DFT results

According to r2SCAN+rVV10, a Cl atom (bonded to Si; one of 4 alike) of intact adsorbed SiCl4 on AlN(10-10) fully covered with Al-OH and N-H groups (one OH per top Al, one H per top N) (adsorption density 1.08 nm⁻²) (remark: the surface is metastable, as it has a lower form; at best metastable, as a reacted form is lower) has a Cl–Si bond length of 2.13 Å and a height z (z = 0 at the top heavy atom of the adsorbate-free surface) of 2.8 Å.
At the r2SCAN+rVV10 level, a Cl atom (in ClH2Si; bonded to Si, and to Ti of the surface) of reacted SiH2Cl2 (split into ClH2Si (on O and Ti) and Cl (on Ti)) on bare anatase TiO2(101) (coverage 0.86 per nm²) (remark: other products may be lower) shows a Cl–Si bond length of 2.14 Å, a r(Cl_ads–Ti_surf) of 2.76 Å and a height z (z = 0 at the top heavy atom of the adsorbate-free surface) of 1.7 Å.